formula	space group	method	formation energy per atom [eV/atom]
LiNaSe	P4/nmm, no. 129	PET-OMAD-S (machine-learned potential)	-1.17